At the r²SCAN level, the 12 O atoms (those within 4 Å of the defect) at an O vacancy (charge +2; the missing O was bonded to 1 Ga and 2 Zn; nearest metals Zn at 2.6 Å, Zn at 2.8 Å, Zn at 2.9 Å, Ga at 2.9 Å and Ga at 3.5 Å) in amorphous-phase InGaZnO₄ (remark: not checked against measurements; a learned potential made the glass; without the cell's charged background, about 0.2 eV higher per unit of positive charge) shows an average defect-induced change in the initial-state O 1s binding energy of the same atoms of 0.17 eV.